Computed values

* Heusler MnCo2Si (space group Fm-3m, cubic), Au_Mn defect, substitution level 1/8: DFT-r2SCAN (remark: doubtful: the average over energy may be far from the value at the Fermi level itself, and can even change the other way) spin polarisation of the electronic states near the Fermi level 59.08 %
* hexagonal NiCo2Ge2 (nickel cobalt germanide) (space group P-6m2, hexagonal), (11-20) face, slab thickness = 3.9 Å: DFT-HSE06 (remark: not the ground state; doubtful) spin polarisation of the electronic states near the Fermi level 67.97 %
* tetragonal Sc-Co-In compound Sc3CoIn2 (space group P4/mmm, tetragonal), V_Sc^× defect (12-fold site), 24-atom simulation cell: DFT-r2SCAN spin polarisation of the electronic states near the Fermi level 11.47 %, M_tot per cell 3.395 μB, maximum local spin moment 1.571 μB
* cubic Ba4Fe3PbO12 (barium iron lead oxide) (space group Im-3m, cubic): DFT-r2SCAN (remark: doubtful) spin polarisation of the electronic states near the Fermi level 68.52 %
* tetragonal Co-Cu-Ga compound Co4CuGa5(110) surface (space group P4/mmm, tetragonal), slab thickness = 8.0 Å: DFT-r2SCAN (remark: doubtful) spin polarisation of the electronic states near the Fermi level -25.76 %
* cubic Eu-Tl compound EuTl3(111) surface (space group Pm-3m, cubic), slab thickness = 8.2 Å: DFT-PBEsol spin polarisation of the electronic states near the Fermi level 43.10 %, maximum local spin moment 6.624 μB
* tetragonal Co-Ni-Cu compound Co2NiCu(100) surface (space group I-4m2, tetragonal), slab thickness = 5.3 Å: DFT-HSE06 (remark: doubtful) spin polarisation of the electronic states near the Fermi level 33.35 %
* HfTiF6 (space group Fm-3m), La substituting for Hf, 1 in 4: DFT-r2SCAN spin polarisation of the electronic states near the Fermi level 100 %, M_tot per cell 7 μB, maximum local spin moment 1.372 μB
* sodium titanium disulfide, (11-20)-oriented film, ≈10 Å thick, Na → Li substitution at the outermost Na sites: DFT-r2SCAN (remark: doubtful) spin polarisation of the electronic states near the Fermi level 9.71 %
* rhombohedral Co-Al compound Co2Al3(10-11) surface (space group R-3m, rhombohedral), slab thickness = 4.7 Å: DFT-HSE06 (remark: doubtful) spin polarisation of the electronic states near the Fermi level 38.14 %
* nickel aluminate spinel, Sn_Al defect, substitution level 1/16: SCAN+rVV10 spin polarisation of the electronic states near the Fermi level -100 %, M_tot per cell 15 μB
* orthorhombic ZrFeH (zirconium iron hydride) (space group Pmma, orthorhombic): DFT-HSE06 spin polarisation of the electronic states near the Fermi level 16.35 %, maximum local spin moment 2.483 μB
* tetragonal TbNi2P2 (terbium nickel phosphide) (space group I4/mmm, tetragonal), (100) face, slab thickness = 7.7 Å: DFT-HSE06 spin polarisation of the electronic states near the Fermi level -11.23 %, maximum local spin moment 6.076 μB
* ErFe2Si2 (space group I4/mmm), (100) surface, 3.9 Å film: DFT-PBEsol spin polarisation of the electronic states near the Fermi level -68.96 %, maximum local spin moment 2.455 μB
* orthorhombic Cu3GeO4(110) surface (space group Pmn2_1, orthorhombic), slab thickness = 8.3 Å: DFT-PBEsol spin polarisation of the electronic states near the Fermi level -15.95 %, maximum local spin moment 0.331 μB
* tetragonal Sc-Co-Ga compound Sc5Co4Ga (space group P4/mmm, tetragonal): DFT-HSE06 (remark: doubtful) spin polarisation of the electronic states near the Fermi level 1.32 %
* Hf6CuTe2, (10-10) film, about 13 Å thick (on the ordered crystal's own axes), with Zr for the outermost Hf: DFT-HSE06 spin polarisation of the electronic states near the Fermi level 25.64 %, maximum local spin moment 0.654 μB
* cubic Sr2FeNiO6 (strontium iron nickel oxide) (space group Fm-3m, cubic), Mn_Fe defect, substitution level 1/4: DFT-PBEsol (remark: doubtful) spin polarisation of the electronic states near the Fermi level -2.51 %, M_tot per cell 14.75 μB
* CoPd (space group P-6m2), (11-20) surface, 4.0 Å film: DFT-PBEsol (remark: doubtful) spin polarisation of the electronic states near the Fermi level -73.22 %
* hexagonal Ce-Pd-In compound CePd2In(10-10) surface (space group P6_3/mmc, hexagonal), slab thickness = 11.9 Å: DFT-PBEsol (remark: doubtful) spin polarisation of the electronic states near the Fermi level -1.78 %
* CrTi2MoN4 (space group P3m1), (11-20) surface, 5.6 Å film: DFT-PBEsol spin polarisation of the electronic states near the Fermi level 0.05 %, maximum local spin moment 0.949 μB
* tetragonal Co-Pt-Ni compound CoPtNi2(100) surface (space group I4/mmm, tetragonal), slab thickness = 5.4 Å: optB88-vdW spin polarisation of the electronic states near the Fermi level -71.64 %, maximum local spin moment 1.914 μB
* trigonal Ni-Cu compound Ni5Cu7 (space group P3m1, trigonal), Pd_Cu defect (site 1 of 7), 4.76% Pd substitution: DFT-PBEsol (remark: doubtful) spin polarisation of the electronic states near the Fermi level -37.69 %, M_tot per cell 6.377 μB
* gamma-titanium aluminide (space group P4/mmm, tetragonal), Fe_Al defect, 12.5% Fe substitution: r2SCAN+rVV10 spin polarisation of the electronic states near the Fermi level -9.77 %, M_tot per cell 4.918 μB, maximum local spin moment 2.433 μB